compound; case; method; remark; result
gas-phase reaction Al(CH3)2F → Al(CH2)F + CH4; -; transition-state theory on PBE0-D3(BJ) with Lindemann falloff; the same calculation in ωB97M-V missed its lab check on main-group rates; log10(k/s⁻¹) at 300 °C and 100 Pa N2 -17.2
pristine ruthenium (0001) substrate; "N atom (bonded to 2 C and Zr, and to Ru of the surface; one of 3 alike) of intact adsorbed Zr(NMe2)4, θ = 0.99 nm⁻²"; r²SCAN on r²SCAN+rVV10 geometries; -; "net Bader charge of the nitrogen atom in the ground state -1.22 e; final-state partial charge on N from Bader analysis, including the charge of the core hole -1.20 e; adsorbate's uptake of Bader electrons in response to core ionisation (overstates the charge transfer) 0.66; range of initial-state N 1s core-level shifts among like atoms (max − min) 0.08 eV"